DFT results

Rb2NaAl6F21 (No. 5), H interstitial defect, in the growth limit that most favours this defect by r²SCAN with HSE06 band edges (remark: By its imaginary polar vibration the perfect crystal would distort at 0 K, and these numbers are for the undistorted form) → defect formation energy with EF halfway between the VBM and CBM 1.28 eV
Cu2InAlTe4 (No. 121), Ni-on-Cu substitution, in the growth limit that most favours this defect by r²SCAN+rVV10 with HSE06 band edges (remark: further charges may be stable) → defect formation energy with EF halfway between the VBM and CBM 0.70 eV
t-zirconia, Ni interstitial defect, in the growth limit that most favours this defect by r²SCAN with HSE06 band edges (remark: further charges may be stable) → defect formation energy with EF halfway between the VBM and CBM 2.20 eV
InPS4 (I-4), self-trapped electron by r2SCAN meta-GGA → polaron self-trapping energy 0.51 eV, depth of the level below the bottom of the conduction band 1.34 eV, structural distortion energy ΔE_dist 0.83 eV, barrier height for site-to-site hopping 0.35 eV
BaHf2O5 (No. 12), Al-on-Hf substitution, crystallographic site 4i, (x, y, z) = (0.29, 0, 0.13) by r²SCAN with HSE06 band edges → emission FWHM at 300 K for electron capture in charge state 0 0.81 eV
ZrSnF6 (No. 13) by r²SCAN+rVV10 → E_f -3.48 eV per atom
TiSnO4 (No. 109), O monovacancy, 8b position, fractional coordinates 0, 0.2, 0.24, optimal growth conditions for forming the defect by r²SCAN with HSE06 band edges (remark: further charges may be stable) → defect formation energy ΔHD,q (q = +2, EF = EV) -3.62 eV, defect formation energy ΔHD,q (q = +1, EF = EV) -0.76 eV, defect formation energy ΔHD,q (q = 0, EF = EV) 1.64 eV
2H-zinc selenide, Cu-on-Zn substitution by HSE06 hybrid DFT (remark: further charges may be stable) → (1-/0) level relative to the valence band maximum 0.67 eV, (1-/0) level's depth below the conduction band minimum 1.78 eV [experimental value: ZnSe (F-43m): defect level above the valence band 0.6 eV (for Cu, deep acceptor), defect level below the conduction band 1.98 eV (single crystal, for Cu, acceptor, Cu on Zn site, singly negative to neutral)]
β-gallium oxide (No. 12), Ti-on-Ga substitution paired with a Cl-on-O substitution by PBE0 → (1+/2+) level relative to the valence band maximum 3.27 eV
Zn4SeS3 (No. 215), Li-on-Zn substitution by r²SCAN with HSE06 band edges (remark: further charges may be stable) → unpaired electron number in the q = 0 state 1, unpaired electron number in the q = -1 state 0.00
stannite Cu2BeSnS4, N-on-S substitution by DD-RSH-CAM → (1-/0) level relative to the valence band maximum 1.13 eV, (1-/0) level's depth below the conduction band minimum 0.40 eV
sinoite (disilicon dinitride oxide), H interstitial defect paired with an O monovacancy by HSE06 hybrid DFT (remark: the atom fills the vacancy) → Eb (EF = Ev + Eg/2, energy released on pairing) 0.82 eV, Eb (neutral pair from neutral constituents, energy released on pairing) 1.36 eV
LiCa2Si3 (100) (No. 58), top layer a half layer of Li, then Ca by r2SCAN meta-GGA → work function φ 3.25 eV
LuV0.75As0.25O4 (No. 141), chemically disordered alloy by HSE06 hybrid DFT → theoretical energy gap 4.72 eV
Mg2RuH6 (331) (No. 225), top layer 2 H (out of MgH3), then MgH (out of MgH3) and Ru by r2SCAN meta-GGA → filled surface-state level above Ev 0.54 eV, mean of the two principal surface stresses (tension positive) 0.2 N/m
MgPd2Cu (Fm-3m), (111) surface, ending in half a plane of Pd over Mg by r2SCAN meta-GGA → work function φ 3.90 eV
Y6SeO12 (No. 148), N-on-O substitution, site (0.04, 0.18, 0.89), multiplicity 18, Wyckoff letter f by r²SCAN with HSE06 band edges → free-to-bound emission linewidth at 300 K (hole capture in charge state -1) 0.62 eV
hexagonal gallium nitride, Zn-on-Ga substitution by HSE06 hybrid DFT (remark: further charges may be stable) → (1-/0) level relative to the valence band maximum 0.36 eV, (1-/0) level's depth below the conduction band minimum 2.83 eV [experimental value: GaN (P63mc): defect level above the valence band 1.72 eV (for Zn, acceptor, one of four Zn-related levels), defect level above the valence band 0.37 eV (for Zn, acceptor, one of several Zn levels)]
wurtzite AlN (P63mc), Be on Al's site by HSE06 hybrid DFT (remark: shallow levels aren't counted) → highest charge state in which the defect is stable 0 e, lower limit of the stable charge-state range -1 e
AgSc(SO4)2 (C2/m), (110) surface, ending in O over S and O, from the bulk band edges by HSE06 hybrid DFT → E_vac − E_CBM 4.61 eV
Ba4ZrN4 (011) (No. 2), top layer Ba, then Ba and N, from the bulk band edges by HSE06 hybrid DFT (remark: The ionisation energy lies outside the usual range, so it may be wrong) → E_vac − E_CBM 0.07 eV
CuInGa4Se8 (P-42m), (101) surface, ending in Se over Se and Ga by r²SCAN+rVV10 → filled surface-state level above Ev 0.14 eV, mean of the two principal surface stresses (tension positive) 0.3 N/m
Ca8AsP3I4 (No. 166), As antisite on the P site, in the growth limit that most favours this defect by r²SCAN+rVV10 with HSE06 band edges → defect formation energy with EF halfway between the VBM and CBM -0.03 eV
LaZnSbO (No. 129), Zn monovacancy, in the growth limit that most favours this defect by r²SCAN with HSE06 band edges → defect formation energy with EF halfway between the VBM and CBM 0.22 eV
Zn4Te3Se (No. 215), N-on-Se substitution by HSE06 hybrid DFT → (1-/0) level relative to the valence band maximum 0.08 eV, (1-/0) level's depth below the conduction band minimum 2.00 eV
Ta2O5 (C2/m), (010) surface, ending in Ta2O5 over Ta2O5, from the bulk band edges by HSE06 hybrid DFT → E_vac − E_CBM 3.85 eV [experimental value: Ta2O5 (phase not stated): electron affinity 3.2 eV]
orthorhombic tantalum(V) nitride, Ta monovacancy, 4c site (0, 0.2, 0.25) by r²SCAN with HSE06 band edges → (0/1+) level relative to the valence band maximum 1.39 eV, (0/1+) level's depth below the conduction band minimum 0.85 eV, (5-/0) level relative to the valence band maximum 1.58 eV, (5-/0) level's depth below the conduction band minimum 0.66 eV
tetragonal tungsten trioxide (102) (No. 130), top layer O, then O and W by r2SCAN meta-GGA → mean of the two principal surface stresses (tension positive) -1.0 N/m
BaTi2O5 (Pnma), F on O's site, site 4c at 0.1 0.25 0.92, in the growth that favours it most by r²SCAN with HSE06 band edges (remark: further charges may be stable) → defect formation energy ΔHD,q (q = +1, EF = EV) -3.45 eV, defect formation energy ΔHD,q (q = 0, EF = EV) 0.38 eV
EuCu2Sn2 (40-1) (No. 12), top layer Cu, then EuSn2 by r2SCAN meta-GGA → mean of the two principal surface stresses (tension positive) 0.6 N/m
ZnPdF6 (No. 148), Pd monovacancy by r²SCAN with HSE06 band edges (remark: further charges may be stable) → free-to-bound emission linewidth at 300 K (hole capture in charge state -1) 0.42 eV
Na3BiO(OH)4·2H2O (P-1) by r²SCAN+rVV10 → single-layer ionisation potential 5.37 eV, monolayer electron affinity χ 1.15 eV, layer thickness between outermost atomic planes 8.47 Å, bulk interlayer spacing 8.01 Å, minimum interatomic separation between neighbouring layers 1.58 Å